1. zinc-blende HgTe: r2SCAN length of lattice vector a 6.575 angstrom [lab value: a = 6.461 Å (zinc-blende)]
2. GeSi2N4 in Pm: PBEsol length of lattice vector a 7.740 angstrom, b-axis length 2.966 angstrom, c-axis lattice parameter 7.768 angstrom, lattice parameter β (conventional cell) 119.7 degrees
3. ordered CdS0.5Se0.5 in P3m1, Ga replacing Cd (Ga_Cd) (site 3 of 6), 1 in 18: PBEsol length of lattice vector a 4.215 angstrom, c-axis lattice parameter 20.58 angstrom, per-atom volume change ΔV/V_0 -0.342 %
4. WMoTe4, sheet, under +0.8% of biaxial strain in its plane: PBE length of lattice vector a 3.576 angstrom, b-axis length 6.195 angstrom, height difference Δz between the highest and lowest atoms 3.608 angstrom